HSE06 hybrid DFT gives NaLiCuPS4 (space group I-4) (remark: doubtful: the cell and its end members may not have kept one structure) an E_mix (ref. Na2CuPS4 and Li2CuPS4, both I-4) of -16.26 meV/atom.